DFT results

| Compound | Symmetry | System | Functional | Remark | Vertical photoionization energy (electron release from charge 0) [eV] |
|---|---|---|---|---|---|
| monoclinic HfO2 | P21/c | Ag in an interstitial position, total magnetic moment 0 μB for q = +1 and 1 μB for q = 0 | DD-r2SCAN | one charge is never the lowest (negative U); such values missed their lab check | 2.19 |